DFT results

DFT-PBE predicts that TlCdAg2 (space group Pmm2, No. 25) has an a of 3.281 Å, a lattice constant b of 4.861 Å, a unit cell dimension c of 5.373 Å, a ρ of 10.32 g/cc, an average distance from each atom to its closest neighbor of 3.006 Å and a minimum distance from Cd to its nearest neighbors of 2.978 Å. DFT (LDA) gives ZnAuH2 (space group P4/mmm, No. 123) (remark: doubtful: it includes the strain energy of another functional's geometry) an enthalpy of formation of 0.5 eV per atom. GFN1-xTB (tight binding) predicts that Ti5CN4 (space group R-3m, No. 166) (-3% equibiaxial strain in (11-20), other strain components zero) has a strain energy of 30.58 meV per atom and an average in-plane stress (tensile positive) of -19.24 GPa. DFT-PBE gives a sheet of Pt2SSe3 (+1% biaxial strain in its plane) (remark: doubtful) an E_vac − E_VBM of 5.6 eV. DFT-PBEsol predicts that RuHfCa2O6 (space group I4/m, No. 87) has an enthalpy of formation of -2.7 eV per atom. DFT-PBEsol gives SnSrCO (space group P3m1, No. 156) a lowest zone-center optical phonon frequency (negative if imaginary) of 83.33 cm⁻¹. Stillinger-Weber (force field) gives ZnHgSe2 (space group P3m1, No. 156) a bulk modulus B_0 of 59 GPa. PET-OMat-S (machine-learned potential) gives MoHfN2 (space group P-6m2, No. 187) a G_VRH of 124.9 GPa, an E_VRH of 327.2 GPa, an elastic modulus C11 of 439.5 GPa, an elastic modulus C12 of 185.3 GPa, an elastic modulus C13 of 208.2 GPa and an elastic modulus C33 of 505.2 GPa. hybrid DFT (HSE06) predicts that GeSc2S2Te2 (space group Imm2, No. 44) has a calculated band gap E_g of 0.8 eV. DFT (LDA) predicts that GaInZn2O5 (space group P6_3/mmc, No. 194) (remark: doubtful: it includes the strain energy of another functional's geometry) has an enthalpy of formation of -1.8 eV per atom. GFN1-xTB (tight binding) predicts that Al3P2As (space group P3m1, No. 156) (under uniaxial strain of -2.4% in the [0001] direction) has a strain energy of 4.503 meV per atom and a uniaxial tensile stress (negative in compression) of -2.788 GPa. PBE0 gives CrAgS2 (space group R3m, No. 160) a calculated band gap E_g of 2.4 eV. DFT-PBEsol gives Pt3NiGe2Si2 (space group Pm) (+2.4% uniaxial strain along [001], other dimensions held) a calculated band gap E_g of 0.0 eV. DFT (LDA) predicts that NaCr3N (space group P-4m2, No. 115) has a calculated band gap E_g of 0.0 eV. Stillinger-Weber (force field) predicts that Zn2CdS3 (space group P3m1, No. 156) has a cell volume per atom of 21 Å³ per atom. PET-MAD-S 1.6 (machine-learned potential) gives AlGaSb2 (space group R3m, No. 160) a lowest zone-center optical phonon frequency (negative if imaginary) of 45.24 cm⁻¹.